Simulation summary

We ran PET-MAD-S 1.6 (machine-learned potential) on Al2As5Bi2In5 (R3m, no. 160) and found that its elastic constant C44 is 21.73 GPa, its Poisson's ratio (Hill average) is 0.299, its longitudinal speed of sound in a polycrystal is 3.815 km/s, its transverse speed of sound in a polycrystal is 2.043 km/s and its elastic Debye temperature is 220.3 K.
We ran DFT-PBEsol on cadmium indium bismuth telluride (CdInBiTe) (R3m, no. 160) and found that its elastic constant C44 is 12.71 GPa, its Poisson's ratio (Hill average) is 0.328, its longitudinal speed of sound in a polycrystal is 2.968 km/s, its transverse speed of sound in a polycrystal is 1.503 km/s and its elastic Debye temperature is 151.8 K.
We ran PET-OMAD-S (machine-learned potential) on AlAsBSb (R3m, no. 160) and found that its elastic constant C44 is 34.17 GPa, its Poisson's ratio (Hill average) is 0.328, its Vickers hardness (empirical estimate) is 3.511 GPa, its longitudinal speed of sound in a polycrystal is 4.356 km/s, its transverse speed of sound in a polycrystal is 2.205 km/s and its elastic Debye temperature is 269.5 K.
When strontium calcium gold phosphide (SrCaAu2P2) (P-3m1, no. 164) is calculated with DFT-PBEsol, the elastic constant C44 is 33.35 GPa, the Poisson's ratio (Hill average) is 0.263, the longitudinal speed of sound in a polycrystal is 4.188 km/s, the transverse speed of sound in a polycrystal is 2.374 km/s and the elastic Debye temperature is 283.4 K.
When LaRuGeN (P4/nmm) is calculated with PET-OMat-S (machine-learned potential), the elastic constant C44 is 57.08 GPa, the Poisson's ratio (Hill average) is 0.315, the longitudinal speed of sound in a polycrystal is 5.173 km/s, the transverse speed of sound in a polycrystal is 2.689 km/s and the elastic Debye temperature is 344.1 K.
When the Ni-In-Cu compound NiInCu2 (I-4m2, no. 119) is calculated with MACE-MPA-0 (machine-learned potential), the elastic constant C44 is 73.19 GPa, the Poisson's ratio (Hill average) is 0.377, the longitudinal speed of sound in a polycrystal is 4.319 km/s, the transverse speed of sound in a polycrystal is 1.921 km/s and the elastic Debye temperature is 268.9 K.
When INa2O6Sc (R-3, no. 148) is calculated with MACE-MPA-0 (machine-learned potential), the elastic constant C44 is 42.34 GPa, the Poisson's ratio (Hill average) is 0.267, the longitudinal speed of sound in a polycrystal is 6.372 km/s, the transverse speed of sound in a polycrystal is 3.591 km/s and the elastic Debye temperature is 516.9 K.
We ran SevenNet-l3i5 (machine-learned potential) on the Ba-Al-Ag compound Ba2Al3Ag (R-3m, no. 166) and found that its elastic constant C44 is 15.26 GPa, its Poisson's ratio (Hill average) is 0.330, its longitudinal speed of sound in a polycrystal is 3.630 km/s, its transverse speed of sound in a polycrystal is 1.831 km/s and its elastic Debye temperature is 204.0 K.
We ran PET-OMat-S (machine-learned potential) on the Hf-Ru-Ni compound Hf2RuNi (P4/mmm, no. 123) and found that its elastic constant C44 is 58.58 GPa, its Poisson's ratio (Hill average) is 0.344, its longitudinal speed of sound in a polycrystal is 4.341 km/s, its transverse speed of sound in a polycrystal is 2.115 km/s and its elastic Debye temperature is 277.6 K.
We ran rVV10 on GeS2Se4Sn2 (P3m1, no. 156) and found that its elastic constant C44 is 7.88 GPa and its Poisson's ratio (Hill average) is 0.315.
We ran PET-MAD-S 1.6 (machine-learned potential) on yttrium ruthenium rhodium arsenide (YRuRhAs2) (I-4m2, no. 119) and found that its elastic constant C44 is 19.86 GPa, its Poisson's ratio (Hill average) is 0.359, its longitudinal speed of sound in a polycrystal is 4.603 km/s, its transverse speed of sound in a polycrystal is 2.160 km/s and its elastic Debye temperature is 278.6 K.
We ran PET-MAD-S 1.6 (machine-learned potential) on AlBGa3P5 (R3m, no. 160) and found that its elastic constant C44 is 52.95 GPa, its Poisson's ratio (Hill average) is 0.236, its Vickers hardness (empirical estimate) is 8.746 GPa, its longitudinal speed of sound in a polycrystal is 6.825 km/s, its transverse speed of sound in a polycrystal is 4.011 km/s and its elastic Debye temperature is 500.2 K.